Calculated properties

crystal  system  theory  remark  result
Zn segregant at the N-terminated Cu(111)/WC-type TaN(0001) coincidence interface  one solute per 0.66 nm² of interface, lattice-matched at 4:3 surface cells with a 30° twist, mismatch strain of -0.6% and -0.6% taken up by TaN  PBEsol  the same calculation in r2SCAN missed its lab check; an idealized interface, with no sites tried inside the TaN; the fracture surfaces are metastable  Rice-Wang change in the work of separation per solute atom (negative if embrittling) (solute on the Cu fracture surface) -0.21 eV
interstitial C at the (211) twin boundary in C11b WSi2  1 solute atom per 0.85 nm²  RPBE  not checked against measurements  Rice-Wang change in the work of separation per solute atom (negative if embrittling) (solute left where the cleavage finds it) -0.77 eV
Zn at the coincidence interface of Cu(111) with Si-terminated 3C-SiC(111)  one solute atom per 0.72 nm², matched at 13:9 surface cells, rotated by 13.9°, SiC strained by -1.4% and -1.4%  r2SCAN  this method missed its lab check; an idealized interface, with no sites tried inside the SiC; the conductor would break within itself first; includes a transfer of charge that parted faces wouldn't have  Rice-Wang change in the work of separation per solute atom (negative if embrittling) (solute on the SiC fracture surface) -0.37 eV; change in the work of separation per area (solute on the SiC fracture surface) -0.08 J/m²
Co substituting for Ni at the (110) twin boundary in MnP-type NiSi  one solute atom per 0.68 nm²  RPBE  not checked against measurements; the fracture surfaces are metastable  Rice-Wang change in the work of separation per solute atom (negative if embrittling) (solute at its most stable site on either fracture surface) 0.09 eV
Mn segregant at the Ta-terminated Rh(111)/WC-type TaN(0001) coincidence interface  one solute per 1.00 nm² of interface, lattice-matched at 16:13 surface cells with a 13.9° twist, mismatch strain of 1.5% and 1.5% taken up by TaN  RPBE  the same calculation in r2SCAN missed its lab check; an idealized interface, with no sites tried inside the TaN; the conductor would break within itself first  Rice-Wang change in the work of separation per solute atom (negative if embrittling) (solute on the TaN fracture surface) 0.69 eV
Sn at the Σ7 (321)[-111] symmetric tilt grain boundary in fcc Au  one solute atom per 0.95 nm²  PBEsol  only its sign in r2SCAN was checked against measurements  Rice-Wang change in the work of separation per solute atom (negative if embrittling) (solute left where the cleavage finds it) -0.37 eV
S substituting for Ni at the coincidence interface of NiAl(110) with two sheets of graphene  one solute atom per 1.04 nm², matched at 9:20 surface cells, rotated by 30°, graphene strained by 0.8% and -1.2%  RPBE+D4  the same calculation in r2SCAN missed its lab check; an idealized interface, with no sites tried inside the graphene  Rice-Wang change in the work of separation per solute atom (negative if embrittling) (solute on the NiAl fracture surface) -0.33 eV
Sb substituting for Si at the coincidence interface between O-terminated α-quartz SiO2(0001) and B20 CoSi(001)  one solute per 1.54 nm² of interface, lattice-matched at 8:7 surface cells with a 0° twist, mismatch strain of 2.9% and 1.8% taken up by SiO2  r2SCAN  this method missed its lab check; an idealized interface, with no sites tried inside the SiO2; the partner has distorted; the host has moments that may be an artifact; the interface was relaxed in a higher electronic state; the conductor would break within itself first; the fracture surfaces are metastable; the bare oxygen-rich face may have a lower form  Rice-Wang change in the work of separation per solute atom (negative if embrittling) (solute on the CoSi fracture surface) -1.52 eV; change in the work of separation per area (solute on the CoSi fracture surface) -0.16 J/m²
Cu at the coincidence interface of Rh(111) with Ti-terminated TiN(111)  one solute atom per 1.00 nm², matched at 16:13 surface cells, rotated by 13.9°, TiN strained by -0.4% and -0.4%  RPBE  the same calculation in r2SCAN missed its lab check; an idealized interface, with no sites tried inside the TiN; the conductor would break within itself first  Rice-Wang change in the work of separation per solute atom (negative if embrittling) (solute on the Rh fracture surface) -0.23 eV
Si substituting for Sc at the Al3Sc(111)/N-terminated TiN(111) coincidence interface  one solute per 0.87 nm² of interface, lattice-matched at 1:4 surface cells with a 0° twist, mismatch strain of -3.4% and -3.4% taken up by TiN  RPBE  the same calculation in r2SCAN missed its lab check; an idealized interface, with no sites tried inside the TiN; the conductor would break within itself first  Rice-Wang change in the work of separation per solute atom (negative if embrittling) (solute on the Al3Sc fracture surface) -0.06 eV
P-for-Al substitution at the Σ7 (321)[-111] STGB of CsCl-type NiAl  1 solute atom per 0.92 nm²  RPBE  not checked against measurements  Rice-Wang change in the work of separation per solute atom (negative if embrittling) (solute left where the cleavage finds it) -0.23 eV
Ga at the Σ5 symmetric tilt grain boundary on the (310) plane with [001] tilt axis in fcc Ag  1 solute atom per 1.07 nm²  PBEsol  only its sign in r2SCAN was checked against measurements  Rice-Wang change in the work of separation per solute atom (negative if embrittling) (solute at its most stable site on either fracture surface) 0.07 eV